Computed values

Crystal & System & Theory & Remark & Work function [eV] \\
\hline
NbW2S5Se & freestanding sheet, uniaxial strain ε_xx = +3%, x ∥ shortest lattice vector & r2SCAN meta-GGA & doubtful & 5.95 \\
carbon & freestanding sheet, -1% in-plane uniaxial strain perpendicular to the shortest lattice vector & revPBE & - & 4.13 \\
SnZrS2Se2 & freestanding sheet & DFT-LDA & doubtful & 6.17 \\
HfTeSe2 & sheet & DFT (PBEsol) & doubtful & 4.88 \\